clean (110) surface of GaP, etch step *PH + HCl(g) → Cl (on 1 Ga) + *PH-H (HCl splitting its H-Cl bond; once the site has reacted with 1 HCl), periodic surface cell, 1.25 nm² in area by r2SCAN+rVV10 -> P-H distance of the newly formed bond in the product 1.41 angstrom